Calculated properties

Compound & Theory & Remark & Refractive index at 1550 nm \\
\hline
non-crystalline Ge–S (49 at.% Ge and 51 at.% S) & r²SCAN with HSE06's shift & a learned potential made the glass & 3.155 \\
non-crystalline In–As–Se (17 at.% In, 29 at.% As and 54 at.% Se) & r²SCAN with HSE06's shift & a learned potential made the glass & 2.957 \\
non-crystalline Ge–Sb–Te (39 at.% Ge, 22 at.% Sb and 39 at.% Te) & r²SCAN with HSE06's shift & a learned potential made the glass & 5.099 \\
amorphous As30Ge30Te28Se12 & r²SCAN with HSE06's shift & a learned potential made the glass & 4.104 \\